{"formula": "ordered Sn0.5Si3.5C", "sg": "Cm", "case": "+1.6% biaxial (001) strain at constant perpendicular cell length", "xc": "r²SCAN", "density of states within about 0.2 eV of the Fermi energy [states/eV per atom]": 0.025, "strain energy [meV per atom]": 7.176, "average of the two in-plane principal stresses (tension taken as positive) [GPa]": 4.142}
{"formula": "PbSn2HgTe4", "sg": "Imma", "case": "ordered, space group Imma, 62% unlike pairs", "xc": "PET-OMat-S (machine-learned potential)", "bulk modulus B [GPa]": 39}
{"formula": "Pb4SnSe2Te3", "sg": "Imm2", "xc": "PBEsol", "E_f [eV/atom]": -0.40}
{"formula": "C2Cl4N3P", "sg": "Cmcm", "case": "at a pressure of 8 GPa", "xc": "HSE06+D3(BJ)", "remark": "without LO-TO splitting", "highest optical phonon frequency at Γ [cm-1]": 1633}
{"formula": "CaSnN2", "sg": "P4/nmm", "xc": "AM05", "remark": "doubtful: it includes the strain energy of another functional's geometry", "E_f [eV/atom]": -0.39}
{"formula": "LaSb", "sg": "P4/mmm", "xc": "HSE12", "remark": "doubtful: it includes the strain energy of another functional's geometry", "structural energy difference relative to the Pm-3m form [meV per atom]": -36.40}
{"formula": "Mg7S2Se2Te3", "sg": "R3m", "case": "(11-20) biaxial strain, ε = -2.25%", "xc": "PET-OMAD-S (machine-learned potential)", "cell volume per atom [Å^3/atom]": 27.3}
{"formula": "Pt5PbP", "sg": "P4/mmm", "case": "(110) biaxial strain, ε = -1.2%", "xc": "r2SCAN+rVV10", "cell volume per atom [Å^3/atom]": 16.0}
{"formula": "ZnGeP2", "sg": "R3m", "xc": "PBEsol", "E_f [eV/atom]": -0.13, "observed": "ZnGeP2 (I-42d): formation enthalpy = -96.7 kJ/mol"}
{"formula": "MoGe2", "sg": "Pnma", "xc": "LDA", "remark": "doubtful: it includes the strain energy of another functional's geometry", "E_f [eV/atom]": -0.25}
{"formula": "ordered Zn0.5Cd0.5Te", "sg": "P-4m2", "case": "-3% strain applied along the [110] axis", "xc": "r2SCAN-L", "hole effective mass (harmonic mean over directions) [m_0]": 0.227}
{"formula": "ordered GaP0.6As0.4", "sg": "C2", "xc": "LDA", "average electron effective mass [m_0]": 0.07}
{"formula": "Y3Tl", "sg": "Pm-3m", "case": "(111) biaxial strain, ε = -0.75%", "xc": "HSE06", "calculated band-gap energy [eV]": 0.00}
{"formula": "Cs2TlPO4", "sg": "Imm2", "xc": "GW (G₀W₀@r2SCAN)", "optical absorption threshold at 10 per micron [eV]": 5.616, "optical reflectance for 589 nm light [%]": 7.367, "refractive index n (λ = 589 nm)": 1.745, "extinction coefficient at 589 nm": 0.000, "refractive index n (λ = 193 nm)": 1.931, "extinction coefficient at 193 nm": 0.393}
{"formula": "NbIr2Co", "sg": "P4/mmm", "xc": "RPA@r2SCAN", "remark": "doubtful: it includes the strain energy of another functional's geometry", "E_f [eV/atom]": -0.46}
{"formula": "HgFeRh4Al2", "sg": "P4/mmm", "xc": "LDA", "remark": "doubtful: it includes the strain energy of another functional's geometry", "E_f [eV/atom]": -0.58}
{"formula": "LaPdCuZn", "sg": "R3m", "case": "(0001) biaxial strain, ε = -1%", "xc": "PBEsol", "density of states within about 0.2 eV of the Fermi energy [states/eV per atom]": 0.606, "average electron speed at the Fermi level [10⁵ m/s]": 4.888, "strain energy [meV per atom]": 1.882, "average of the two in-plane principal stresses (tension taken as positive) [GPa]": -1.478}
{"formula": "B11 TiAu", "sg": "P4/nmm", "case": "+1% biaxial strain in the (001) plane", "xc": "PBEsol+DMFT", "highest long-lived on-site d-electron moment in the paramagnetic (PM) phase [μ_B]": 0.120, "instantaneous d-shell moment (maximum over sites) [μ_B]": 1.663, "quasiparticle mass enhancement": 1.161}
{"formula": "SnHg3S4", "sg": "Pmm2", "xc": "r²SCAN", "hole effective mass (harmonic mean over directions) [m_0]": 1.340}
{"formula": "Mg2ScZn", "sg": "I4/mmm", "xc": "HSE06", "density of states within about 0.2 eV of the Fermi energy [states/eV per atom]": 0.302}
{"formula": "ordered BaMo0.5W0.5O3", "sg": "Fm-3m", "xc": "MS-PBEl", "density of states within about 0.2 eV of the Fermi energy [states/eV per atom]": 0.170, "near-E_F spin polarization [%]": -66.40, "maximum local spin moment [μ_B]": 1.858}
{"formula": "RhNiPt2Al4", "sg": "Imm2", "xc": "PBEsol", "remark": "without LO-TO splitting", "highest optical phonon frequency at Γ [cm-1]": 377}
{"formula": "Mg2Hg3Zn2Te7", "sg": "R3m", "case": "-2.25% biaxial strain in the (10-10) plane", "xc": "SevenNet-0+D3(BJ) (machine-learned potential)", "cell volume per atom [Å^3/atom]": 31.8}
{"formula": "Sn3S5Se", "sg": "P3m1", "xc": "r2SCAN+D3(BJ)", "cell volume per atom [Å^3/atom]": 22.9}